indium gallium zinc oxide [P2/m], Li–Hf defect pair (Li_{Zn}–Hf_{In}), Ga and Zn ordered in rows, charge 0, on the In site with 6 O at 2.17 to 2.23 Å, atom: Li with 5 O at 1.97 to 2.28 Å, part of the defect / r2SCAN ΔSCF (remark: such values missed their lab check, which had only other elements) / Li 1s core-level shift with respect to Li_Zn in the -1 charge state 0.42 eV / initial-state contribution to the Li 1s core-level shift relative to substitutional Li on the Zn site in charge state -1 0.41 eV / final-state contribution to the Li 1s core-level shift relative to Li on the Zn site in charge state -1 0.01 eV
wurtzite ZnO [P63mc], Li on Zn's site next to a vacancy of O, charge -1, atom: Li with 3 O at 1.90 to 1.91 Å, part of the defect / r2SCAN ΔSCF (remark: such values missed their lab check, which had only other elements) / Li 1s core-level shift with respect to Li_Zn in the -1 charge state 0.50 eV / initial-state contribution to the Li 1s core-level shift relative to substitutional Li on the Zn site in charge state -1 0.62 eV / final-state contribution to the Li 1s core-level shift relative to Li on the Zn site in charge state -1 -0.12 eV